GW (G0W0 from r2SCAN) predicts that AgIn2SbTe2 [I-4m2] (start: r²SCAN) has a calculated band gap of 0.42 eV.
r2SCAN predicts that YCu6O8 [Fm-3m] has a bulk modulus of 144 GPa.